DFT results

LiHS in Pmc21, no. 26 by evGW0@r2SCAN => calculated electronic band gap 6.33 eV
delafossite CuInO2 in R-3m, +2.25% shear strain between [0001] and [11-20] by r2SCAN+rVV10 => calculated electronic band gap 0.69 eV